Ce2RhIr [P21/m] was studied in DFT-r2SCAN, where its DOS at E_F equals 1.22 per eV per atom.
Within DFT-r2SCAN, pyrite-type RhS2 is found to have a DOS at E_F of 0.55 per eV per atom.
Cu8In3Sn [P3m1] was studied in DFT-r2SCAN, where its DOS at E_F equals 0.21 per eV per atom.
Within DFT-r2SCAN, HfNb [P21/m] is found to have a DOS at E_F of 1.30 per eV per atom.
NbAs [P-6m2] was studied in DFT-r2SCAN, where its DOS at E_F equals 0.18 per eV per atom.
Within DFT-r2SCAN, CaLaPt4Sn2 [P-6m2] is found to have a DOS at E_F of 0.53 per eV per atom.
Within DFT-r2SCAN, Ti2AuIn [P4/mmm] is found to have a DOS at E_F of 0.55 per eV per atom.
Within DFT-r2SCAN, La2IrPt4Ga3 [P-4m2] is found to have a DOS at E_F of 0.71 per eV per atom.
Sc3OS [Cmcm] was studied in DFT-r2SCAN, where its DOS at E_F equals 0.42 per eV per atom.
Within DFT-r2SCAN, HfPtAl5 [P4/mmm] is found to have a DOS at E_F of 0.31 per eV per atom.
Within r2SCAN+rVV10, Ta2PdSe4S2 [C2/m] is found to have a DOS at E_F of 0.14 per eV per atom.
Within DFT-r2SCAN, Ti2MnRh [P4/mmm] is found to have a DOS at E_F of 0.19 per eV per atom.
Sr2ZnIn7 [P-4m2] was studied in DFT-r2SCAN, where its DOS at E_F equals 0.26 per eV per atom.
NiAsTe4 [P2/m] was studied in r2SCAN+rVV10, where its DOS at E_F equals 0.58 per eV per atom.
ordered Y2ZnGa0.5Al0.5 [R-3m] was studied in DFT-r2SCAN, where its DOS at E_F equals 0.56 per eV per atom.
Within DFT-r2SCAN, Ca8GaSn2 [C2/m] is found to have a DOS at E_F of 0.44 per eV per atom.